HSE06 hybrid DFT run on magnesite (MgCO3) (space group R-3c) finished: computed direct band gap = 7.69 eV
r2SCAN meta-GGA run on CsAlAs2Se4S (space group P1) finished: computed direct band gap = 2.16 eV